Li2 O4 Pb1 Ti1 (Pmn21, orthorhombic) by r²SCAN -> electron effective mass 0.93 m_0
KAu3Te2 (P-3m1) by r2SCAN+rVV10 -> electron effective mass 0.58 m_0
H4 K1 Li1 N2 O6 S2 (P21, monoclinic) by r²SCAN -> electron effective mass 0.58 m_0
C30H24CdN4O8 (P-1, triclinic) by r2SCAN+rVV10 -> electron effective mass 7.60 m_0